Calculated properties

baddeleyite-type hafnia, H in an interstitial position complexed with an Y-for-Hf substitution, charge -1, spin 1/2, about C1 symmetry, nucleus: Hf with 7 O at 2.05 to 2.24 Å, 3.54 Å from the atom with the most spin
functional: PBEsol on HSE06 geometries
remark: this charge is never the stable one
net spin on the atom (in its Voronoi cell): 0.015 electrons